DFT results

| crystal | symmetry | functional | relative contribution of phonon coherences to the lattice thermal conductivity at 300 K (BTE, r2SCAN+U) [%] | average frequency-normalised phonon broadening at 300 K from r2SCAN+U Boltzmann transport calculations [%] |
|---|---|---|---|---|
| Ca3Cu2O5 (calcium copper oxide) | #71 | Boltzmann equation in r2SCAN+U | 8.01 | 2.59 |